DFT results

- HfCr2SiC4 (P3m1): r2SCAN meta-GGA lowest optical phonon at the zone centre (negative if imaginary) 85.34 cm⁻¹